With transition-state theory with Eckart tunneling on CCSD(T)//ωB97X-D3(BJ), we obtain for the gas-phase reaction InCl2I + HI → InClI2 + HCl (remark: the same calculation in ωB97M-V missed its lab check on rates; overstated, as the saddle lies below the reactants; its basis overbinds saddles with such heavy atoms, so the barrier is probably too low) a decadic logarithm of the reaction rate constant in cm³ per molecule per second at 100 °C in the high-pressure limit of -11.4, a decadic logarithm of the reaction rate constant in cm³ per molecule per second at 200 °C in the high-pressure limit of -11.8, a decadic logarithm of the reaction rate constant in cm³ per molecule per second at 300 °C in the high-pressure limit of -12.0 and a decadic logarithm of the reaction rate constant in cm³ per molecule per second at 400 °C in the high-pressure limit of -12.2.
Calculations on a Ga atom (bonded to 4 O; 3.93 Å from the defect) at an O vacancy with one H 3.2 Å away (charge -1; as H on metal; the missing O was bonded to 3 In and 1 Ga; the metals nearest to the vacant site are Zn at 1.4 Å, In at 1.8 Å, In at 2.3 Å, Ga at 3.0 Å and Ga at 3.5 Å) in low-density non-crystalline InGaZnO4 (mass density 5.53 g/cm³) with r2SCAN (remark: such values missed their lab check; a learned potential made the glass; metals trap two of the electrons, and in HSE06 such forms are almost never as stable as charge +1; includes a lasting rearrangement of the glass) yield a ⁷¹Ga C_Q of 19.1 MHz and a ηQ of 0.77.